Simulation summary

crystal  symmetry  method  result
Cu2CdSnTe3Se  Cm, monoclinic  r2SCAN+rVV10  mean electron effective mass 0.18 m_e
RbPuF4  Pnma  r2SCAN  formation energy -3.78 eV/atom
YHS  P-6m2, hexagonal  r2SCAN  hole mass (in the ab plane) 0.20 m_e; hole mass (along c) 1.1 m_e
K3MnN3  C2/m  r2SCAN  mean electron effective mass 3.20 m_e
C14 Laves phase KAu2  -  r2SCAN  mean Bader charge (K) 0.76 e; mean Bader charge (Au) -0.38 e
CuAg14Au  Amm2  r2SCAN  plasma frequency 7.83 eV; rms Fermi velocity 12.1 ×10⁵ m/s; resistivity times mean free path 10.4 ×10⁻¹⁶ Ω m²; lowest plasma frequency 7.61 eV; highest plasma frequency 7.96 eV; resistivity times mean free path along best axis 10.0 ×10⁻¹⁶ Ω m²
InGa2Sn  P4/mmm, tetragonal  r2SCAN  states at the Fermi level per eV per atom of its element (In 5s) 0.15; states at the Fermi level per eV per atom of its element (In 5p) 0.23; states at the Fermi level per eV per atom of its element (Ga 4s) 0.12; states at the Fermi level per eV per atom of its element (Ga 4p) 0.29; states at the Fermi level per eV per atom of its element (Sn 5s) 0.096; states at the Fermi level per eV per atom of its element (Sn 5p) 0.40
MnSnCl4  Pmn21, orthorhombic  r2SCAN+U+rVV10  hole density of states mass 5.4 m_e; effective density of valence states at 300 K 3.1e+20 per cm³; distance to the next valence band of its spin 0.00 eV
W3Rh5  Amm2, orthorhombic  r2SCAN  unscreened plasma energy of free electrons 4.20 eV; least unscreened plasma energy over polarisations 3.88 eV; lowest plasmon 10.45 eV; sunlight absorbed by an opaque piece 35 %; daylight through a 10 nm film 11 %; width of hyperbolic range 0.00 eV
RbInThBr6  P-31c  r2SCAN+rVV10  nearest neighbours (Th–Br) 2.84 Å; nearest neighbours (In–Br) 3.25 Å; nearest neighbours (Rb–Br) 3.39 Å
Sr2NiPd4Ge3  P-4m2  r2SCAN  mean Bader basin volume (Sr) 17.9 Å³; mean Bader basin volume (Ni) 15.3 Å³; mean Bader basin volume (Pd) 21.3 Å³; mean Bader basin volume (Ge) 18.7 Å³
BaRh2Ge2  I4/mmm, tetragonal  r2SCAN  formation energy -0.82 eV/atom
Fe2Ga  Pnma  r2SCAN  volume 12.4 Å³/atom
MgSc3S4  I4/mmm, tetragonal  r2SCAN  interband ε2 (0.5 eV) 5.7; interband ε2 (0.75 eV) 29; interband ε2 (1 eV) 25; interband ε2 (1.25 eV) 7.7; interband ε2 (1.5 eV) 4.2; interband ε2 (2 eV) 2.0
Ca2Sc2Sb2O  I4/mmm  r2SCAN  field gradient Vzz (Ca) 0.46 ×10²¹ V/m²; field gradient's asymmetry (Ca) 0.02; quadrupole coupling size (Ca) 0.451 MHz; highest NQR line (Ca) 0.097 MHz; field gradient Vzz (Sc) -3.39 ×10²¹ V/m²; field gradient's asymmetry (Sc) 0.74
TiFeGa2  P4/mmm  r2SCAN  mean Bader basin volume (Ti) 10.5 Å³; mean Bader basin volume (Fe) 14.0 Å³; mean Bader basin volume (Ga) 16.4 Å³